At the r²SCAN+rVV10 level, the (111) surface of cubic bixbyite Y$_2$O$_3$, initially clean, following adsorption of 3.1 HBr nm⁻² (1.94 nm² cell) (remark: a rebuilt layer, which a real surface needn't reach) shows a highest occupied energy level in the top half of the slab with respect to vacuum of -6.53 eV and a LUMO level of the upper half of the slab relative to vacuum of -1.96 eV. At the HSE06//r²SCAN+rVV10 level, initially bare hexagonal La2O3(0001), after replacing 0.8 O per nm² by 2 Cl each (1.20 nm² cell) shows a highest occupied energy level in the top half of the slab with respect to vacuum of -6.94 eV and a LUMO level of the upper half of the slab relative to vacuum of -1.72 eV. At the HSE06//r²SCAN+rVV10 level, initially bare tetragonal SrTiO3(001), TiO2-ended, after replacing 0.8 O per nm² by 2 Br each (1.21 nm² cell) shows a highest occupied energy level in the top half of the slab with respect to vacuum of -7.36 eV and a LUMO level of the upper half of the slab relative to vacuum of -4.24 eV. According to HSE06//r²SCAN+rVV10, initially bare rutile GeO2(110), after adsorbing 0.9 HF per nm² (1.07 nm² cell) (remark: sensitive to the slab's thickness) has a highest occupied energy level in the top half of the slab with respect to vacuum of -9.08 eV and a LUMO level of the upper half of the slab relative to vacuum of -5.50 eV. According to r²SCAN+rVV10, GaN(0001) with 1.0 × 10¹⁴ HF/cm² adsorbed on an initial termination of 75% Ga–NH$_2$ and 25% Ga–NH$_3$ (1.05 nm² cell) (remark: the polar slab has an unscreened field) has a highest occupied energy level in the top half of the slab with respect to vacuum of -5.15 eV and a LUMO level of the upper half of the slab relative to vacuum of -1.64 eV. According to r²SCAN+rVV10, rearranged OH-terminated amorphous Ta$_2$O$_5$ with 0.8 OH/nm² replaced by Br (1.27 nm² cell) (remark: one patch of a glass that a learned potential made; the starting surface has a lower form) has a highest occupied energy level in the top half of the slab with respect to vacuum of -6.76 eV and a LUMO level of the upper half of the slab relative to vacuum of -3.28 eV. According to HSE06//r²SCAN+rVV10, diamond(100)-(2×1) surface whose dimer atoms each carry one H (1.01 nm² cell) has a highest occupied energy level in the top half of the slab with respect to vacuum of -4.87 eV and a LUMO level of the upper half of the slab relative to vacuum of -0.55 eV. At the r²SCAN+rVV10 level, Si$_{0.5}$Ge$_{0.5}$(100)-(2×1) with one H per dimer atom, after taking up 3.3 HF per nm² (1.23 nm² cell) (remark: a rebuilt layer, which a real surface needn't reach; one random arrangement of the alloy; this method missed its lab check on level shifts) shows a highest occupied energy level in the top half of the slab with respect to vacuum of -5.55 eV and a LUMO level of the upper half of the slab relative to vacuum of -3.96 eV.